DFT results

Calculations on a Ga atom (bonded to 5 O at 1.86 to 2.04 Å) in non-crystalline In–Ga–Zn oxide with [In]:[Ga]:[Zn] = 1:2:1 (pristine structure from quench run 8) with r2SCAN with semicore states (remark: such values missed their lab check; a learned potential made the glass) yield a C_Q (e²qQ/h) of ⁷¹Ga of 9.7 MHz.
With LAK on r2SCAN geometries, we obtain for a Ga atom (bonded to 5 O; to 4 O without the defect; 3.92 Å from the defect) at interstitial H (charge -1; as a hydroxyl; nearest metals Ga at 2.5 Å, Zn at 2.6 Å, Zn at 2.7 Å, Ga at 2.7 Å and Ga at 3.6 Å) in amorphous Ga-Zn oxide (Ga:Zn = 1:1) (remark: such values missed their lab check; a learned potential made the glass; metals trap two of the electrons; includes a lasting rearrangement of the glass) a C_Q (e²qQ/h) of ⁷¹Ga of 12.8 MHz.
Calculations on a Ga atom (bonded to 6 O; 3.65 Å from the defect) at interstitial H (charge -1; as H on metal; nearest metals Ga at 1.7 Å, In at 2.3 Å, Ga at 2.9 Å, Ga at 3.2 Å and In at 3.3 Å) in amorphous oxide of In and Ga in the atomic ratio 3:1 with DFT (r2SCAN) (remark: such values missed their lab check; a learned potential made the glass; usually not the lowest form at this charge) yield a C_Q (e²qQ/h) of ⁷¹Ga of 12.6 MHz and a ηQ of 0.73.
With DFT (r2SCAN), we obtain for a Ga atom (bonded to 5 O; 3.36 Å from the defect) at an O vacancy holding one H (charge +1; as H on metal; the missing O was bonded to 3 In; nearest metals In at 2.0 Å, In at 2.1 Å, In at 2.3 Å, Zn at 2.8 Å and Ga at 3.3 Å) in non-crystalline In–Ga–Zn oxide with [In]:[Ga]:[Zn] = 3:1:1 (remark: such values missed their lab check; a learned potential made the glass; includes a lasting rearrangement of the glass) a C_Q (e²qQ/h) of ⁷¹Ga of 10.5 MHz and a ηQ of 0.67.
Calculations on a Ga atom (bonded to 4 O; to 5 O without the defect; 3.63 Å from the defect) at an O vacancy holding one H (charge +1; as H on metal; the missing O was bonded to 3 Ga and 1 Zn; nearest metals Ga at 1.7 Å, Ga at 2.1 Å, Ga at 2.3 Å, Zn at 2.8 Å and Ga at 3.5 Å) in amorphous oxide of Ga and Zn in the atomic ratio 5:1 with DFT (r2SCAN) (remark: such values missed their lab check; a learned potential made the glass) yield a C_Q (e²qQ/h) of ⁷¹Ga of -23.7 MHz and a ηQ of 0.23.
With LAK on r2SCAN geometries, we obtain for a Ga atom (bonded to 5 O; 2.58 Å from the defect) at two interstitial H from a split H2 (charge 0; as one H on metal and a hydroxyl; the metals nearest to either H are In at 1.7 Å, Zn at 2.5 Å, Ga at 2.6 Å, In at 2.6 Å and Ga at 3.0 Å) in amorphous In-Ga-Zn oxide (In:Ga:Zn = 2:1:1) (remark: such values missed their lab check; a learned potential made the glass; the structure isn't a minimum in HSE06; the sign means little, as η is near 1) a C_Q (e²qQ/h) of ⁷¹Ga of 21.6 MHz.
Calculations on a Ga atom (bonded to 4 O; 3.24 Å from the defect) at an O vacancy with one H 3.9 Å away (charge -1; as H on metal; the missing O was bonded to 2 Ga and 1 Zn; the metals nearest to the vacant site are Zn at 1.2 Å, Ga at 1.8 Å, Ga at 2.2 Å, Zn at 3.1 Å and Zn at 3.6 Å) in amorphous In-Ga-Zn oxide (In:Ga:Zn = 1:3:2) with DFT (r2SCAN) (remark: such values missed their lab check; a learned potential made the glass; metals trap two of the electrons, and in HSE06 such forms are almost never as stable as charge +1; includes a lasting rearrangement of the glass) yield a C_Q (e²qQ/h) of ⁷¹Ga of -18.3 MHz and a ηQ of 0.74.
With LAK on r2SCAN geometries, we obtain for a Ga atom (bonded to 4 O; 2.77 Å from the defect) at an O vacancy holding two H (charge +2; as one H on metal and a hydroxyl; the missing O was bonded to 2 In and 1 Ga; nearest metals In at 2.0 Å, In at 2.1 Å, Ga at 2.8 Å, Ga at 3.0 Å and Ga at 3.4 Å) in amorphous In-Ga-Zn oxide (In:Ga:Zn = 3:2:1) (remark: such values missed their lab check; a learned potential made the glass) a C_Q (e²qQ/h) of ⁷¹Ga of 22.6 MHz.
Calculations on a Ga atom (bonded to 4 O; 3.53 Å from the defect) at interstitial H (charge +1; as a hydroxyl; nearest metals Zn at 2.6 Å, In at 2.6 Å, In at 2.7 Å, In at 2.7 Å and In at 2.8 Å) in non-crystalline In–Ga–Zn oxide with [In]:[Ga]:[Zn] = 5:1:3 with DFT (r2SCAN) (remark: such values missed their lab check; a learned potential made the glass) yield a C_Q (e²qQ/h) of ⁷¹Ga of 7.3 MHz and a ηQ of 0.27.
With LAK on r2SCAN geometries, we obtain for a Ga atom (bonded to 4 O; 2.74 Å from the defect) at interstitial H (charge -1; as a hydroxyl; nearest metals Ga at 2.4 Å, In at 2.6 Å, Ga at 2.7 Å, Ga at 2.9 Å and Ga at 2.9 Å) in amorphous oxide of In and Ga in the atomic ratio 1:5 (remark: such values missed their lab check; a learned potential made the glass; metals trap two of the electrons, and in HSE06 such forms are almost never as stable as charge +1) a C_Q (e²qQ/h) of ⁷¹Ga of -13.8 MHz.
With DFT (r2SCAN), we obtain for a Ga atom (bonded to 5 O; 2.64 Å from the defect) at interstitial H (charge +1; as a hydroxyl; nearest metals Ga at 2.5 Å, Ga at 2.6 Å, Ga at 2.8 Å, Ga at 2.9 Å and In at 3.1 Å) in amorphous oxide of In and Ga in the atomic ratio 1:2 (remark: such values missed their lab check; a learned potential made the glass; includes a lasting rearrangement of the glass) a C_Q (e²qQ/h) of ⁷¹Ga of 15.5 MHz and a ηQ of 0.45.
Calculations on a Ga atom (bonded to 4 O; 3.06 Å from the defect) at interstitial H (charge +1; as a hydroxyl; nearest metals Zn at 2.4 Å, Zn at 2.4 Å, Zn at 2.5 Å, In at 2.7 Å and Zn at 2.8 Å) in non-crystalline In–Ga–Zn oxide with [In]:[Ga]:[Zn] = 1:1:2 with HSE06 on r2SCAN geometries (remark: such values missed their lab check; a learned potential made the glass; includes a lasting rearrangement of the glass) yield a C_Q (e²qQ/h) of ⁷¹Ga of 15.2 MHz.
Calculations on a Ga atom (bonded to 4 O; 3.39 Å from the defect) at interstitial H (charge -1; as H on metal; nearest metals Zn at 1.9 Å, Ga at 2.0 Å, In at 2.1 Å, In at 3.1 Å and In at 3.1 Å) in non-crystalline In–Ga–Zn oxide with [In]:[Ga]:[Zn] = 10:1:1 with HSE06 on r2SCAN geometries (remark: such values missed their lab check; a learned potential made the glass; usually not the lowest form at this charge) yield a C_Q (e²qQ/h) of ⁷¹Ga of -20.1 MHz.
With LAK on r2SCAN geometries, we obtain for a Ga atom (bonded to 4 O at 1.83 to 1.90 Å) in amorphous oxide of In and Ga in the atomic ratio 2:1 (pristine structure from quench run 6) (remark: such values missed their lab check; a learned potential made the glass) a C_Q (e²qQ/h) of ⁷¹Ga of 9.9 MHz.
Calculations on a Ga atom (bonded to 4 O at 1.84 to 1.88 Å) in non-crystalline In–Ga–Zn oxide with [In]:[Ga]:[Zn] = 1:4:1 (pristine structure from quench run 8) with r2SCAN with semicore states (remark: such values missed their lab check; a learned potential made the glass) yield a C_Q (e²qQ/h) of ⁷¹Ga of 21.1 MHz.
Calculations on a Ga atom (bonded to 4 O; 3.93 Å from the defect) at interstitial H (charge -1; as a hydroxyl; nearest metals Ga at 2.5 Å, Ga at 2.6 Å, Ga at 2.9 Å, Ga at 3.2 Å and Ga at 3.2 Å) in amorphous Ga2O3 with DFT (r2SCAN) (remark: such values missed their lab check; a learned potential made the glass; it may ionize in a larger cell; metals trap two of the electrons) yield a C_Q (e²qQ/h) of ⁷¹Ga of -17.8 MHz and a ηQ of 0.88.
With DFT (r2SCAN), we obtain for a Ga atom (bonded to 4 O; 3.54 Å from the defect) at an O vacancy with one H 2.6 Å away (charge -1; as H on metal; the missing O was bonded to 2 In and 1 Zn; the metals nearest to the vacant site are In at 1.5 Å, In at 1.9 Å, Zn at 3.3 Å, Zn at 3.4 Å and Zn at 3.5 Å) in low-density a-InGaZnO4 model with ρ = 5.53 g·cm⁻³ (remark: such values missed their lab check; a learned potential made the glass; the structure isn't a minimum in HSE06; metals trap two of the electrons, and in HSE06 such forms are almost never as stable as charge +1) a C_Q (e²qQ/h) of ⁷¹Ga of 13.8 MHz and a ηQ of 0.84.
With r2SCAN with semicore states, we obtain for a Ga atom (bonded to 4 O at 1.80 to 1.89 Å) in amorphous oxide of Ga and Zn in the atomic ratio 2:1 (pristine structure from quench run 6) (remark: such values missed their lab check; a learned potential made the glass) a C_Q (e²qQ/h) of ⁷¹Ga of 24.5 MHz.
Calculations on a Ga atom (bonded to 4 O; 3.60 Å from the defect) at an O vacancy (charge 0; the missing O was bonded to 2 Ga and 1 Zn; nearest metals Ga at 1.5 Å, Ga at 1.5 Å, Zn at 2.1 Å, Zn at 3.0 Å and Zn at 3.4 Å) in amorphous oxide of Ga and Zn in the atomic ratio 1:5 with HSE06 on r2SCAN geometries (remark: such values missed their lab check; a learned potential made the glass) yield a C_Q (e²qQ/h) of ⁷¹Ga of 14.8 MHz.
With r2SCAN with semicore states, we obtain for a Ga atom (bonded to 4 O at 1.83 to 1.89 Å) (the higher in coupling of 2 such) in amorphous oxide of In and Ga in the atomic ratio 1:1 (pristine structure from quench run 8) (remark: such values missed their lab check; a learned potential made the glass) a C_Q (e²qQ/h) of ⁷¹Ga of -15.9 MHz.
Calculations on a Ga atom (with a share of the trapped electrons; neighbours O at 1.81, 1.84 and 1.87 Å; nearest metal In at 2.65 Å; 2.96 Å from the defect) at interstitial H (charge -1; as a hydroxyl; nearest metals Zn at 2.5 Å, Zn at 2.7 Å, Zn at 2.8 Å, Zn at 2.8 Å and Ga at 3.0 Å) in non-crystalline In–Ga–Zn oxide with [In]:[Ga]:[Zn] = 1:1:4 with DFT (r2SCAN) (remark: such values missed their lab check; a learned potential made the glass; metals trap two of the electrons, and in HSE06 such forms are almost never as stable as charge +1) yield a C_Q (e²qQ/h) of ⁷¹Ga of 16.5 MHz and a ηQ of 0.72.
With LAK on r2SCAN geometries, we obtain for a Ga atom (bonded to 4 O; 3.72 Å from the defect) at an O vacancy holding two H (charge 0; as two H on metals; the missing O was bonded to 4 Zn; nearest metals Zn at 1.9 Å, Zn at 1.9 Å, Zn at 1.9 Å, Zn at 2.2 Å and Ga at 3.5 Å) in amorphous In-Ga-Zn oxide (In:Ga:Zn = 5:1:6) (remark: such values missed their lab check; a learned potential made the glass) a C_Q (e²qQ/h) of ⁷¹Ga of -7.0 MHz.
With r2SCAN with semicore states, we obtain for a Ga atom (bonded to 4 O at 1.82 to 1.87 Å) (the higher in coupling of 2 such) in non-crystalline In–Ga–Zn oxide with [In]:[Ga]:[Zn] = 2:3:1 (pristine structure from quench run 5) (remark: such values missed their lab check; a learned potential made the glass) a C_Q (e²qQ/h) of ⁷¹Ga of 8.2 MHz.
With LAK on r2SCAN geometries, we obtain for a Ga atom (bonded to 4 O at 1.82 to 1.89 Å) (the lower in coupling of 2 such) in amorphous In-Ga-Zn oxide (In:Ga:Zn = 1:3:6) (defect-free, quenched sample 7) (remark: such values missed their lab check; a learned potential made the glass) a C_Q (e²qQ/h) of ⁷¹Ga of 13.2 MHz.